Calculated properties

At the r2SCAN with a full core hole level, an O atom (of a hydroxyl; neighbours Ga at 1.88 Å (which has 4 O), Zn at 2.17 Å (4 O); H at 0.972 Å; 0.97 Å from the defect) at interstitial H (charge +1; as a hydroxyl; nearest metals Ga at 2.4 Å, Zn at 2.7 Å, Zn at 2.9 Å, Zn at 2.9 Å and Ga at 3.1 Å) in reduced-density amorphous InGaZnO4 (ρ = 5.24 g cm⁻³) (broadening of 1 eV, energy axis shifted so the ZnO peak matches experiment) (remark: such values missed their lab check; a learned potential made the glass) shows a photon energy at which the O K-edge absorption cross section first reaches 0.25 Mb of 533.55 eV, a center of mass of the O K-edge XAS spectrum between 528 and 548 eV of 539.21 eV and a X-ray energy at which the O K-edge absorption has its only peak of 536.8 eV. According to r²SCAN, a Nb dopant on a Si site in Ti5Si3 (P6_3/mcm, No. 193) (chemical-potential range limited by precipitation of the pure elements or by vacancies forming spontaneously, without other compounds as competing phases) (remark: not checked against measurements) has a solution energy of Nb under Ti-rich conditions, relative to bulk Nb of 1.47 eV and a solution energy of Nb under Si-rich conditions, relative to bulk Nb of 3.64 eV. According to r2SCAN-D4/SMD//B3LYP-D4, aqueous-phase rupture of the Si–O linkage in Si(OSiH3)(OH)F-OSiH3, a cluster mimicking SiO2, by OH⁻ in the presence of N(CH3)4⁺ (associative mechanism, 3 additional explicit waters, preformed etchant complex at 1 mol/L) (remark: this method missed its lab check; the change with temperature is unreliable) has a log10 of the reaction rate per bond in 1/s from the Eyring equation at 80 °C with the preassociated etchant complex at 1 M of 4.3. At the rev-vdW-DF2 level, the band of the bend of CH bonded to two O (the lower in wavenumber of 2 such; one mode per cell) at the reacting site after the step O-Ru(C5H5)* + HCOOH → O-Ru(O2CH)* + CpH (earlier: RuCp2 binds at O-H and loses Cp as CpH) on (101) surface of α-cristobalite SiO2 with 4.9 Q³ silanols/nm² (1.6 nm² supercell) (remark: not checked against measurements; the product may have lower forms) shows an infrared intensity per cell for polarization perpendicular to the surface of 3.3 km/mol. According to HSE06 ΔSCF on r2SCAN geometries, a Ni dopant on a Ge site in rutile GeO2 (charge 0, atom: O with 1 Ni at 1.87 Å and 2 Ge at 1.87 to 1.91 Å, 1.9 Å from the defect) (remark: such values missed their lab check) has an EB(O 1s) − EB(O 1s, perfect crystal) of -0.29 eV. According to optB88-vdW on rev-vdW-DF2 geometries, an ordered monolayer of the alkyne C6H10 (R-C≡CH → RCC* + ½ H2, R = butyl) on bare Ta(110) substrate (remark: this kind of calculation missed its lab check) has an optimal packing density among 3.72, 4.35 and 5.21 (lowest energy per molecule) of 4.35 molecules/nm². At the HSE level, a Si dopant on a Hf site paired with H at an interstitial site in ordered Hf0.5Zr0.5O2 (Pc, No. 7) (polar orthorhombic phase, Hf and Zr in alternate (001) planes, charge 0, spin 1/2, about C1 symmetry, nucleus: H with 1 O at 1.00 Å, part of the defect, 1.89 Å from the atom with the most spin) (remark: this charge is never the stable one) shows an isotropic ¹H HFCC a_iso of -5.18 MHz, a T(¹H) (A∥ = A_iso + 2T) of 35.9 MHz, a spin-up minus spin-down electron count in the atom's Voronoi cell of 0.221 electrons, a local s-channel spin population (PAW-sphere projection) of 0.001 electrons and an atomic p spin population ρp (PAW sphere) of 0.021 electrons. At the ωB97M-V//r2SCAN+rVV10 level, the reaction AsH2* + H* → AsH* + H2(g) (elimination from an adsorbed fragment; the group's H leaves with the other site's H, and its As atom bonds to that site) at two bonded surface atoms (Al-AsH2 and As-H) on otherwise unpassivated AlAs(110) surface (surface cell area 1.36 nm²) (remark: not checked against measurements) shows a ΔE to the non-interacting products (reaction energy) of 0.69 eV. According to HSE06 ΔSCF on r2SCAN geometries, Al on Ga's site next to interstitial Li in β-Ga2O3 (C2/m) (charge +1, on the Ga site with 6 O at 1.94 to 2.07 Å, atom: Li with 4 O at 1.76 to 2.26 Å and 4 Ga at 2.31 to 2.60 Å, part of the defect) (remark: such values missed their lab check, which had only other elements) has a Li 1s BE shift referenced to the lithium-on-gallium defect with charge -2 of 2.24 eV. According to HSE06 on r2SCAN geometries, an O atom (bonded to 1 In and 2 Ga; 3.58 Å from the defect) at interstitial H (charge +1; as a hydroxyl; nearest metals Ga at 2.4 Å, Ga at 2.7 Å, Ga at 2.7 Å, Ga at 3.4 Å and In at 3.5 Å) in amorphous In-Ga-Zn oxide (In:Ga:Zn = 2:3:1) (remark: such values missed their lab check; a learned potential made the glass) has a nuclear quadrupole coupling constant C_Q of ¹⁷O of 5.27 MHz. According to HSE, a Ga dopant on a Si site paired with a Ti dopant on a Si site in 4H-SiC (P6_3mc, No. 186) (4H polytype, charge 0, spin 1/2, on the hexagonal site of Si and the quasi-cubic site of Si, about Cs symmetry, nucleus: Ga with 4 C at 1.98 to 2.05 Å, part of the defect, 2.02 Å from the atom with the most spin) (remark: probably depends on the cell's size) has a CQ(⁶⁹Ga) of 25.0 MHz, a η of 0.36, a spin-up minus spin-down electron count in the atom's Voronoi cell of 0.029 electrons, a local s-channel spin population (PAW-sphere projection) of -0.006 electrons, an atomic p spin population ρp (PAW sphere) of 0.033 electrons and a d-orbital spin population in the atom's PAW sphere of 0.014 electrons. According to HSE, an Al dopant on a Sn site paired with a N dopant on an O site in rutile SnO2 (P4_2/mnm, No. 136) (charge -1, spin 1/2, about C2v symmetry, nucleus: O with 3 Sn at 2.06 to 2.08 Å, 2.99 Å from the atom with the most spin, mean of 4 alike) has a principal component of A(¹⁷O) with the smallest absolute value of -0.17 MHz, a ¹⁷O HFC principal value Aii (second largest in magnitude) of -0.43 MHz, a ¹⁷O HFC principal value Aii (greatest in magnitude) of -6.14 MHz and a core correction A1c to the ¹⁷O Fermi-contact hyperfine coupling of 1.21 MHz. At the G0W0@ωB97X-D3(BJ)//ωB97X-D3(BJ) level, gaseous SiCl(NH2)2 (name: diamidochlorosilicon) (remark: not checked against measurements) shows a binding energy of occupied level 13, counted from the highest, with levels of like energy grouped of 17.8 eV, a binding energy of occupied level 14, counted from the highest, with levels of like energy grouped of 24.8 eV, a binding energy of occupied level 15, counted from the highest, with levels of like energy grouped of 26.8 eV and a binding energy of occupied level 16, counted from the highest, with levels of like energy grouped of 27.5 eV. At the RPBE on rescaled rev-vdW-DF2 geometries level, a layer of atomic F on the Pd(111) surface (5.0 F atoms/nm²) (remark: the same calculation in rev-vdW-DF2 missed its lab check on pure metals) shows an average binding energy per F with μ_F = E(HF, g) − ½ E(H2, g), negative if exothermic of 0.77 eV. At the BEEF-vdW on rescaled rev-vdW-DF2 geometries level, one Nb-for-Al substitution 5.7 Å deep in NiAl(100) with Al termination (remark: the same calculation in rev-vdW-DF2 missed its lab check on pure metals; the clean slab may be magnetic) shows a formation energy of substitutional Nb on the Al site (referenced to the elemental solids) of 1.69 eV. At the r²SCAN level, a C dopant on an O site paired with a Ta dopant on a Hf site in monoclinic HfO2 (P2_1/c, No. 14) (lowest-energy configuration for each charge state) (remark: the supercell may bias an open shell's anisotropy; not checked against measurements) shows a strain derivative of the defect formation energy, dE_f/dε, for biaxial tension in the (001) plane, q = +2, EF at the VBM of 6 meV/% and a strain derivative of the defect formation energy under uniaxial tension along [100], charge state +2, Fermi level at the VBM of 42 meV/%. At the optB88-vdW//rev-vdW-DF2 level, cyclo[CH(SiI2)CHCHCHCH]* → (Cp)* + SiI2* over ZrSi2(021) with Si termination, indexed with c < a < b (remark: the same calculation in rev-vdW-DF2 missed its lab check; the barrier may be far too high, as the top wasn't joined to the reactant; no saddle, as the path falls straight to the products) shows an energy barrier of the proposed pathway from the adsorbed reactant of 0.27 eV. According to RPBE//rev-vdW-DF2, the surface reaction of adsorbed Si2H6 with adsorbed I, giving adsorbed SiH3SiH2 and HI, on Si-terminated tetragonal MoSi2(112) carrying 5.6 pre-adsorbed I per nm² (1.24 nm² surface supercell) (remark: the surface itself rearranges; the layer rearranges into a higher form than its reference, and a lower one may exist; the search may have missed a lower arrangement of the layer) has an activation energy relative to the separately adsorbed reactants of 2.01 eV, an activation energy of the reverse reaction from the separately adsorbed products of 1.53 eV and a ΔΔE_TS (covered − clean, each vs. gas phase) of 2.39 eV. According to r2SCAN+rVV10, the removal of one surface atom as HfF4(g) on F adsorbed on clean HfN(100), coverage 29.4 nm⁻² (surface unit cell of 0.81 nm²) (remark: not checked against measurements; a rebuilt layer, which a real surface needn't reach; an upper bound; the slab may be too thin) has an E_removal (easiest site found, any ligands from the surface) of 3.57 eV. At the PBE0-D3(BJ) on r2SCAN+rVV10 geometries level, the reaction Se-Se + HBr → Se-Br + H-Se of one molecule with one Se-Se bond in amorphous-phase GeSe2 (for the bond that gave the lowest TS in the search) (remark: barely checked against measurements; a learned potential made the glass; probably about 0.2 eV too low, to judge by coupled cluster on molecules) shows a transition-state energy above the molecule's lowest state beside the bond of 1.25 eV. At the LAK on r2SCAN geometries level, an O atom (bonded to 1 Ga and 2 Zn; 3.99 Å from the defect) at interstitial H (charge +1; as a hydroxyl; nearest metals Ga at 2.4 Å, Ga at 2.5 Å, Ga at 2.5 Å, Zn at 3.0 Å and Ga at 3.1 Å) in amorphous Ga-Zn oxide (Ga:Zn = 5:1) (remark: such values missed their lab check; a learned potential made the glass) shows a nuclear quadrupole coupling constant C_Q of ¹⁷O of 4.44 MHz. At the r²SCAN level, an unsupported (100) film with a thickness of 0.66 nm, made of CoSi (P2_13, No. 198) (12 atomic planes, top and bottom Co/Si-terminated and truncated 0.87 Å above the next Co/Si plane, ordered Cl adatoms on the top face at a coverage of 5.2 nm⁻², 300 K, in-plane transport along the better-conducting <100> axis) (remark: not checked against measurements; a lower magnetic state may have been missed; magnetic here, unlike the bulk, perhaps spuriously; functionals differ widely on its moments; very sensitive to the Fermi level) shows a ballistic electrical conductance per unit width with a rigid -0.2 eV shift of the Fermi level of 1.94 G₀/nm, a ballistic electrical conductance per unit width with a rigid -0.1 eV shift of the Fermi level of 1.58 G₀/nm, a ballistic electrical conductance per unit width with a rigid +0.1 eV shift of the Fermi level of 2.04 G₀/nm and a ballistic electrical conductance per unit width with a rigid +0.2 eV shift of the Fermi level of 2.41 G₀/nm. At the rev-vdW-DF2 on r2SCAN+rVV10 geometries level, the reaction Ge-S + NH3 → Ge-NH2 + H-S of one molecule with one Ge-S bond in amorphous GeS2 (at one 2.23 Å bond picked as typical, with the attacked Ge bonded to 4 S, and the leaving S to 2 Ge at an angle of 109° to the bond) (remark: barely checked against measurements; a learned potential made the glass; probably about 0.2 eV too low, to judge by coupled cluster on molecules; a higher saddle may lie on the way) shows a transition state energy ETS (referenced to the free gas and pristine glass) of 0.93 eV and a transition-state energy above the molecule's lowest state beside the bond of 0.81 eV. At the PBEsol on r2SCAN geometries level, Nb interstitial in a-W4N (largest-void insertion with ionic relaxation, mean of the per-site values) (remark: the same calculation in r2SCAN missed its lab check; a learned potential made the glass; some hops end in hardly any well; other atoms move most in some hops; single hops understate the barrier to diffusion) shows a lowest hopping barrier (single jump) of 2.75 eV and a saddle-point solution energy of the lowest-barrier hop vs. bulk Nb of 2.91 eV.